Computed values

rock-salt SiC [Fm-3m]
functional: PET-OMAD-S (machine-learned potential)
bulk modulus K: 259 GPa
experiment: SiC (phase not stated): bulk modulus 224 GPa

Sn5Si7 [Cm]
functional: PET-MAD-S 1.6 (machine-learned potential)
bulk modulus K: 62 GPa

Cd6S4SeTe [P3m1]
functional: PET-MAD-S 1.6 (machine-learned potential)
bulk modulus K: 53 GPa

ScInGa2O6 [R3]
functional: MACE-MPA-0+D3(BJ) (machine-learned potential)
bulk modulus K: 169 GPa

B1 KBr
functional: PBEsol
bulk modulus K: 16 GPa
experiment: bulk modulus 15.1 GPa (rock salt, single crystal, from stiffness constants)

In2AlAs3 [Pm]
functional: MACE-MPA-0 (machine-learned potential)
bulk modulus K: 59 GPa

CoAl7 [P-6m2]
functional: EAM (force field)
remark: doubtful: it relaxed to a cell whose proportions differ from the given one's by over 8%
bulk modulus K: 84 GPa

CaPbF$_4$ [R-3m]
functional: PET-MAD-S 1.6 (machine-learned potential)
bulk modulus K: 78 GPa